With PBE, we obtain for CuO (copper(II) oxide) in No. 131 (with the lattice vectors of AgO) a lowest ω_opt(Γ) (< 0 if imaginary) of 105.2 cm⁻¹.
With PBE+D3(BJ), we obtain for CdSnS2 in R3m (+1.5% uniaxial strain along [1-100]) a lowest ω_opt(Γ) (< 0 if imaginary) of 34.95 cm⁻¹.
With PBEsol, we obtain for Sr2ZrTiO6 in I4/m (-1% uniaxial strain along [001]) a lowest ω_opt(Γ) (< 0 if imaginary) of -61.97 cm⁻¹, a relative permittivity εr (electronic contribution, averaged over directions) of 5.362, a directionally averaged long-wavelength refractive index of 2.316 and an optical birefringence (extraordinary minus ordinary) of 0.028.
With Stillinger-Weber (force field), we obtain for Cd4SSe2Te in P3m1 (-2% biaxial strain in the (0001) plane) a lowest ω_opt(Γ) (< 0 if imaginary) of 45.85 cm⁻¹.
Calculations on YGa2BN4 in P3m1 with PET-MAD-S 1.6 (machine-learned potential) yield a lowest ω_opt(Γ) (< 0 if imaginary) of -156.0 cm⁻¹.
With PET-OMat-S (machine-learned potential), we obtain for a two-dimensional crystal of Sb2SeTe2 (-1% equibiaxial in-plane strain) a lowest ω_opt(Γ) (< 0 if imaginary) of 47.04 cm⁻¹.
With PET-MAD-S 1.6 (machine-learned potential), we obtain for Ge2SeTe in No. 123 (P = 2 GPa) a lowest ω_opt(Γ) (< 0 if imaginary) of -122.0 cm⁻¹.
Calculations on L10 PdFe with EAM (force field) yield a lowest ω_opt(Γ) (< 0 if imaginary) of 170.3 cm⁻¹.
Calculations on InGa3SeS3 in No. 156 with PET-OMAD-S+D3(BJ) (machine-learned potential) yield a lowest ω_opt(Γ) (< 0 if imaginary) of 25.51 cm⁻¹.
Calculations on Pd6ZnBBi in No. 174 with SevenNet-l3i5 (machine-learned potential) yield a lowest ω_opt(Γ) (< 0 if imaginary) of 15.76 cm⁻¹.
Calculations on LaYO3 in P3m1 (+1% biaxial strain in the (0001) plane) with PBEsol yield a lowest ω_opt(Γ) (< 0 if imaginary) of 119.6 cm⁻¹, a relative permittivity εr (electronic contribution, averaged over directions) of 4.720, a directionally averaged long-wavelength refractive index of 2.173 and an optical birefringence (extraordinary minus ordinary) of -0.032.
With SevenNet-0 (machine-learned potential), we obtain for SrZnSi2O6 in No. 15 a lowest ω_opt(Γ) (< 0 if imaginary) of 65.60 cm⁻¹.